Simulation summary

formula  system  theory  remark  result
amorphous SiO2 with 1.4 free OH per nm²  etch step (*O)2SiF2 + HF(g) → (*O)SiF3 + *OH (HF breaking the Si-O back bond; once the site has reacted with 1 HF), at the Si that starts bonded to F at 1.58, F at 1.58, O at 1.59 and O at 1.60 Å, whose 1.60 Å bond breaks, 1.45 nm² cell  transition-state theory on HSE06-D3(BJ)//r2SCAN+rVV10  r2SCAN+rVV10 missed its lab check on barriers; one patch of a glass that a learned potential made; one site of one small amorphous model; the surface is metastable, as it has a lower form  decadic logarithm of the barrier-crossing frequency per vacant site in s⁻¹ from the gas at 1 Torr and 25 °C -7.0; decadic logarithm of the barrier-crossing frequency per vacant site in s⁻¹ from the gas at 1 Torr and 250 °C -3.0; decadic logarithm of the barrier-crossing frequency per vacant site in s⁻¹ from the gas at 1 Torr and 600 °C -0.8; log10 k (k in s⁻¹, reaction from the adsorbed state, 25 °C) -3.3; log10 k (k in s⁻¹, reaction from the adsorbed state, 250 °C) 3.3; log10 k (k in s⁻¹, reaction from the adsorbed state, 600 °C) 6.8
Si(100)-(2×1) slab fully H-capped at the dimers, one H per dimer atom  etch step H2O2(g) → H2O (near the surface, with no covalent bond to it) + O (on its neighbour Si and the site's own Si), with the surface's Si-Si (the named bond) parted (the first reaction of H2O2 near the Si-Si back bond of (*Si)2SiF2; once the site has reacted with 1 HF), in-plane supercell area: 1.18 nm2  transition-state theory on HSE06-D3(BJ)//r2SCAN+rVV10  r2SCAN+rVV10 missed its lab check on barriers; another bond may react more easily  common logarithm of the reaction frequency per free site in s⁻¹ at 25 °C, gas supplied at 1 Torr -7.8; common logarithm of the reaction frequency per free site in s⁻¹ at 250 °C, gas supplied at 1 Torr -3.6; common logarithm of the reaction frequency per free site in s⁻¹ at 600 °C, gas supplied at 1 Torr -1.1; log10 of the surface reaction rate constant in s⁻¹ at 25 °C, from the adsorbed state -1.3; log10 of the surface reaction rate constant in s⁻¹ at 250 °C, from the adsorbed state 4.4; log10 of the surface reaction rate constant in s⁻¹ at 600 °C, from the adsorbed state 7.5